Calculated properties

Crystal; Symmetry; Theory; Volume [Å³ per atom]
WScCl₆; Fm-3m; r²SCAN+rVV10; 29.1
GeTa₂Te₄; C2/c; r²SCAN; 28.0